DFT results

At the r²SCAN level, Ga7SbSi8O28 [P1] shows a calculated bandgap of 3.37 eV.
According to r²SCAN, the (21-30) surface of Nb2Ni3Si [P63/mmc] has a workfunction of 4.28 eV.
At the DD-r2SCANH with spin-orbit coupling level, Cu2GaAlS4 [I-4] shows a calculated bandgap of 2.83 eV.
At the r²SCAN level, matlockite-type barium fluoride bromide shows a magnetic moment per atom of 0.00 Bohr magnetons per atom.
According to the study of a defect (r2SCAN+rVV10, against HSE06's band edges), a rhodium-for-silver substitution in Ag2HgSiTe4 [I-42m] has a mid-gap defect formation energy in the most favourable chemical-potential limit of 2.29 eV.
At the r2SCAN+rVV10 level, InSn2Sb [I-42d] shows a volume per atom of 35.2 Å^3/atom.
According to r2SCANh, BiTa3O9 [P21/m] has a volume per atom of 12.8 Å^3/atom.
At the GGA-PBEsol level, Ni5Ir [C2/m] shows a calculated bandgap of 0.00 eV.
At the r²SCAN level, ordered MgTe0.25S0.75 [Pm-3m] shows a ΔHf of -1.38 eV/atom.
At the HSE06, as a correction to r2SCAN+rVV10 level, the (100) surface of HoMnO3 [Pnma] (remark: 4f levels left out) shows an ionisation energy calculated with HSE06 of 5.64 eV and an EA (HSE06) of 3.01 eV.
At the r²SCAN level, Hg16Cd15TcO16Se16 [P1] shows a crystallographic density Dx of 7.88 g cm⁻³, a ΔE vs. competing phases of 171 meV per atom, a cohesive energy (E_coh) of 2.41 eV/atom and a density of states at the Fermi level of 0.04 per eV per atom.
At the r²SCAN level, cobalt distannide [I4/mcm] shows a largest atom-resolved magnetic moment of 0.59 μB, a magnetization of 0.00 T, a magnitude of the spin polarisation of the Fermi-level density of states of 0.00 % and a lowest energy among non-FM spin configurations, referenced to FM of -18 meV per magnetic atom.
According to r2SCANh, ordered Hg0.75Zn0.25Se [I-42m] has a calculated bandgap of 0.35 eV.
According to r2SCAN+rVV10, the ordered AgIn0.5Al0.5TeSe(1 1 0) surface [C2] has a surface formation energy of 0.41 J m⁻².
According to GGA-PBEsol, Hf6GaSb2 [P-62m] has a G of 66 GPa and an elastic modulus of 168 GPa.
At the r2SCAN, harmonic level, CsWN2 [Fd-3m] shows a lowest Γ-point optical phonon frequency (r2SCAN, negative if imaginary) of 51 cm-1, a highest Γ-point phonon frequency without LO-TO splitting (r2SCAN) of 1036 cm-1, an ω_min at cell-doubling q-points (r2SCAN, negative if imaginary) of -28 cm-1, a max. imag. phonon freq. (r2SCAN, listed as negative, 0 if none) of -28 cm-1 and a phonon cutoff frequency from r2SCAN of 1036 cm-1.